First-principles data

compound; symmetry; functional; average DOS within approximately ±0.2 eV of the Fermi level [states/eV per atom]
Ga4AlN3P2; R3m; DFT-LDA; 0.046